Computed values

PET-OMAD-S (machine-learned potential) predicts that AlB2-type hafnium diboride (under uniaxial strain of +2% in the [1-100] direction, other dimensions fixed) has a strain energy of 6.315 meV per atom and a uniaxial stress (tension positive) of 10.43 GPa.

r2SCAN predicts that ZnHfO3 (R3c) (+1.5% uniaxial strain along [1-100], other dimensions held) has a strain energy of 2.504 meV per atom and a uniaxial stress (tension positive) of 4.579 GPa.

PET-OMAD-S+D3(BJ) (machine-learned potential) gives Ca3CdO4 (Pmmm) (-1% biaxial strain in the (001) plane) a strain energy of 2.032 meV per atom and a direction-averaged in-plane stress σip (positive for tension) of -2.519 GPa.

MACE-MPA-0+D3(BJ) (machine-learned potential) predicts that rhombohedral K2BaMo2O8 (R-3m) (uniaxial [1-100] strain of -1%) has a strain energy of 0.168 meV per atom and a uniaxial stress (tension positive) of -0.300 GPa.